Simulation summary

formula & system & theory & remark & Bader charge of the reacting O atom at the transition state [e] & Bader charge of the reacting S atom at the transition state [e] & Bader charge of the reacting H atom at the transition state [e] \\
\hline
amino-functionalized HfO$_{2}$(001) (monoclinic phase, μ-NH$_{2}$ coverage 3.8/nm², μ-OH coverage 3.8/nm²) & reaction C4H9S* → C4H8 + S* + H* at a full inhibitor layer of butanethiol (bound by BuSH + NH2* → C4H9S* + NH3; 3.8 per nm²), 1.06 nm² cell & r2SCAN+rVV10 & other bonds change too; the slab has a lower form & -1.29 & -1.02 & 0.44 \\